- Ti2ZrS6 in P-3m1, neutral Zr-on-Ti antisite, 36-atom cell, from the pure elements: PET-OMat-S+D3(BJ) (machine-learned potential) defect formation energy -0.8 eV
- In3Te4 in Fd-3m, cubic, neutral C_i defect, 28-atom cell, In-rich: r2SCAN+D3(BJ)-ATM (remark: doubtful: it includes the strain energy of another functional's geometry) defect formation energy 3.3 eV
- In4TeSeS2 in P3m1, trigonal, neutral V_In defect (site 1 of 4), 32-atom cell, from the pure elements: vdW-DF-C09 (remark: doubtful: it includes the strain energy of another functional's geometry) defect formation energy 1.2 eV
- cubic niobium-tin, neutral Sn_Nb defect, 32-atom cell, Sn-rich: PBEsol defect formation energy -0.1 eV
- dititanium carbide in Fd-3m, cubic, neutral C_i defect, 24-atom cell, C-rich: LDA (remark: doubtful: it includes the strain energy of another functional's geometry) defect formation energy -2.0 eV
- SnPtS3Se in Ima2, neutral S-on-Pt antisite, 24-atom cell, from the pure elements: PBE defect formation energy 2.8 eV
- silicon-III, neutral V_Si defect, 32-atom cell, from the pure elements: rSCAN (remark: doubtful: it includes the strain energy of another functional's geometry) defect formation energy 2.4 eV; vs observed: Si (Fd-3m): vacancy formation energy 4 eV (high-purity bulk, annealed in hydrogen)
- MgAg2SiS4 in I-4, tetragonal, neutral Si_i defect, 32-atom cell, from the pure elements: PBE (remark: doubtful: it includes the strain energy of another functional's geometry) defect formation energy 2.9 eV
- InGaO3 II, neutral In_Ga defect, 30-atom cell, from the pure elements: SevenNet-l3i5 (machine-learned potential) defect formation energy 1.1 eV
- B3NP2 in Imm2, neutral O interstitial, 30-atom cell, from the pure elements: r2SCAN (remark: doubtful) defect formation energy 0.6 eV
- Si2CGe in R3m, rhombohedral, neutral Si_C defect (next to 3 Ge and 1 Si), 32-atom cell, from the pure elements: PBE+D3(BJ) defect formation energy -0.3 eV
- beta-lithium arsenate, neutral Li_i defect, 32-atom cell, from the pure elements: PBE (remark: doubtful: it includes the strain energy of another functional's geometry) defect formation energy 1.1 eV
- CuPt-ordered In0.5Ga0.5P in R3m, rhombohedral, neutral In_P defect (next to 1 Ga and 3 In), 28-atom cell, from the pure elements: LDA (remark: doubtful: it includes the strain energy of another functional's geometry) defect formation energy 2.9 eV
- ordered In0.25Ga0.75S in P3m1, trigonal, neutral O_i defect, 32-atom cell, from the pure elements: SevenNet-l3i5 (machine-learned potential) (remark: doubtful: it includes the strain energy of another functional's geometry) defect formation energy -1.8 eV
- gamma-pentatantalum trisilicide, neutral N_i defect, 32-atom cell, Ta-rich: PET-OMat-S (machine-learned potential) defect formation energy -2.8 eV
- InGaAl2N4 in P-42m, tetragonal, neutral Ga_In defect, 32-atom cell, from the pure elements: PBE (remark: doubtful: it includes the strain energy of another functional's geometry) defect formation energy -2.0 eV
- HfSiC2 in R3m, rhombohedral, neutral V_Si defect, 28-atom cell, from the pure elements: SevenNet-l3i5+D3(BJ) (machine-learned potential) defect formation energy 5.9 eV
- NbWS4 in P-6m2, hexagonal, neutral V_W defect, 24-atom cell, from the pure elements: PET-OMAD-S (machine-learned potential) (remark: doubtful: it includes the strain energy of another functional's geometry) defect formation energy 6.2 eV
- 2H-molybdenum diselenide, neutral Mo_Se defect, 24-atom cell, Mo-rich: MACE-MPA-0 (machine-learned potential) (remark: doubtful: it includes the strain energy of another functional's geometry) defect formation energy 3.2 eV
- β-V2N in P-31m, neutral N vacancy (site 1 of 2), 27-atom cell, N-rich: PBEsol (remark: doubtful) defect formation energy 4.1 eV
- MoTaS4 in P-6m2, hexagonal, neutral V_Mo defect, 24-atom cell, from the pure elements: LDA (remark: doubtful: it includes the strain energy of another functional's geometry) defect formation energy 7.0 eV
- Sr2HfRuO6 in I4/m, neutral Sr vacancy, 30-atom cell, from the pure elements: MS2 (remark: doubtful: it includes the strain energy of another functional's geometry) defect formation energy 5.9 eV
- SnPb4S3Te2 in Cm, monoclinic, neutral V_Pb defect (site 1 of 4), 30-atom cell, from the pure elements: MACE-MPA-0 (machine-learned potential) (remark: doubtful: it includes the strain energy of another functional's geometry) defect formation energy 1.1 eV
- antimony sulfoiodide in Pnma, orthorhombic, neutral Sb_I defect, 24-atom cell, from the pure elements: rSCAN (remark: doubtful: it includes the strain energy of another functional's geometry) defect formation energy 2.5 eV